Computed values

Sn2CGe (Cm, monoclinic) by SevenNet-l3i5 (machine-learned potential) → V/N 22.1 Å³ per atom
In3Bi (Fm-3m, cubic), at the lattice parameters of Li3Bi by DFT (r2SCAN) (remark: doubtful) → near-Fermi-level density of states (DOS, window half-width ≈ 0.2 eV) 0.485 states/eV per atom, avg. Fermi velocity vF 11.52 10⁵ m/s